## Tl3NpTi2Te6 (C2/m)
r2SCAN+rVV10 results
ΔH_f: -0.75 eV per atom